Simulation summary

LaYPbBi (Cmcm) | r2SCAN | net magnetic moment: 0.00 μB/atom
ordered NaGa0.5Al0.5O2 (Pc) | r2SCAN+rVV10 | net magnetic moment: 0.00 μB/atom
MgHfPtZn (F-43m) | r2SCAN | formation energy: -0.58 eV/atom
NaZnInSeS2 (R3m) | HSE06 | calculated least direct gap: 2.30 eV | calculated band gap with spin-orbit coupling: 2.15 eV